Computed values

With r²SCAN, we obtain for ordered ScTe$_{0.5}$S$_{0.5}$ (space group R3m, no. 160) (-2% biaxial strain in the (11-20) plane) a volume of 20.6 Å^3/atom.